DFT results

Crystal, Space group, System, Method, Remark, Result
IrCd2Li3O6, "C2/m, #12", -, r²SCAN, -, zz component of the Ir electric-field-gradient tensor in its principal axis system 5.62 ×10²¹ V/m²; (Vxx − Vyy)/Vzz at the Ir site 0.44; unsigned quadrupole coupling constant (QCC) of Ir 111 MHz; highest-frequency Ir NQR line 57.2 MHz
YB3O6, "Ibam, #72", "vanadium substituting for Y, in the growth that favours it most", r2SCAN with HSE06 band edges, -, "defect formation energy ΔHD,q (q = +2, EF = EV) 0.29 eV; defect formation energy ΔHD,q (q = +1, EF = EV) 0.67 eV; defect formation energy ΔHD,q (q = 0, EF = EV) 2.14 eV; defect formation energy ΔHD,q (q = -1, EF = EV) 5.75 eV; defect formation energy ΔHD,q (q = -2, EF = EV) 13.38 eV"
Hf5CuPb3, P63/mcm, "neutral Pb vacancy, Pb-rich", r²SCAN, ends as Cu on Pb's site beside a vacancy of Cu, change in total magnetization 0.0 Bohr magnetons
La2Pt15Au2, R-3m, 197Au Mössbauer spectrum, r²SCAN, -, QS(Au) 1.60 mm/s; zz component of the Au electric-field-gradient tensor in its principal axis system 15.1 ×10²¹ V/m²; (Vxx − Vyy)/Vzz at the Au site 0.00